| compound | symmetry | system | method | surface energy [J/m2] |
|---|---|---|---|---|
| ordered Hg0.25Zn0.75S0.75Se0.25(11-20) surface | No. 160 | 5.9-Å-thick slab | DFT (PBEsol) | 0.40 |